Computed values

r2SCAN on HSE06 geometries gives an Os_In center in bixbyite indium sesquioxide (q = +3, S = 1, 6-coordinate In site, mean In–O distance 2.19 Å, near-C2 symmetry) a total net spin on indium atoms of 0.06 electrons, a total net spin on oxygen atoms of 0.71 electrons and a total net spin on osmium atoms of 1.23 electrons.
DD-PBE0 on HSE06 geometries gives an In_Sn center in rutile stannic oxide (P4₂/mnm) (net charge 0, electron spin 1/2, roughly Cs local symmetry) a total net spin on indium atoms of 0.00 electrons, a total net spin on oxygen atoms of 1.02 electrons and a total net spin on tin atoms of -0.01 electrons.
r2SCAN on HSE06 geometries gives the P_In-Si_In complex in indium(III) phosphide (net charge +2, electron spin 1/2, roughly Cs local symmetry) a total net spin on indium atoms of 0.09 electrons, a total net spin on phosphorus atoms of 0.87 electrons and a total net spin on silicon atoms of 0.04 electrons.